a-HfO2/a-SiO2 stack, O vacancy (charge -2; 3.1 Å into the amorphous SiO2 from the interface; nearest its centre are Si at 1.6 Å, Si at 1.8 Å and O at 2.2 Å) in a stack by PBEsol on HSE06 geometries (remark: atoms' shifts narrowly missed their lab check; one small model of the interface) -> initial-state Si 2p XPS shift produced by the defect at a single atomic site 1.6 Å from its center -2.47 eV, initial-state Si 2p XPS shift produced by the defect at a single atomic site 1.8 Å from its center -3.10 eV, initial-state O 1s XPS shift produced by the defect at a single atomic site 2.2 Å from its center -1.82 eV, initial-state O 1s XPS shift produced by the defect at a single atomic site 2.6 Å from its center -1.24 eV, defect-induced ΔE_B(O 1s) (initial state, one atom 2.7 Å from the defect center, lower of 2 distinct values there) -1.75 eV, defect-induced chemical shift of the oxygen 1s binding energy (initial state, one atom, higher-valued of 2 environments at 2.7 Å from the defect centre) -0.86 eV
Si3N4/Al0.25Ga0.75N stack with interfaces on the polar Al0.25Ga0.75N faces, interstitial H (charge -1; 4.9 Å into the amorphous Si3N4 from the interface at the metal face (0001) of Al0.25Ga0.75N; nearest its centre are H at 0.0 Å, Si at 1.5 Å and N at 2.4 Å) in a stack by PBEsol on HSE06 geometries (remark: atoms' shifts narrowly missed their lab check; one small model of the interface) -> initial-state Si 2p XPS shift produced by the defect at a single atomic site 2.7 Å from its center -0.37 eV, defect-induced N 1s XPS binding energy shift in the initial-state approximation, averaged over 2 atoms located 2.8 Å from the center of the defect -0.34 eV, initial-state Si 2p XPS shift produced by the defect at a single atomic site 3.0 Å from its center -0.50 eV, initial-state N 1s XPS shift produced by the defect at a single atomic site 3.1 Å from its center -0.32 eV, defect-induced Si 2p core-level binding energy shift (initial-state approximation, mean of 2 atoms at 3.2 Å from the defect centre, lower-valued of 2 groups there) -0.62 eV, defect-induced chemical shift of the silicon 2p binding energy (initial state, one atom, higher-valued of 2 environments at 3.2 Å from the defect centre) -0.31 eV